Computed values

Calculations on Sc<sub>2</sub>BiO<sub>4</sub>Br (P4/mmm, No. 123) with PBEsol yield a volume of 18 Å³ per atom.

With LDA, we obtain for Sc<sub>3</sub>AlN<sub>4</sub> (Pmmm, No. 47) ((100) biaxial strain ε = +0.75% (a {110} plane of the underlying cubic structure)) a computed gap between filled and empty levels of 0.175 eV and a computed widest gap near the Fermi level of 0.202 eV.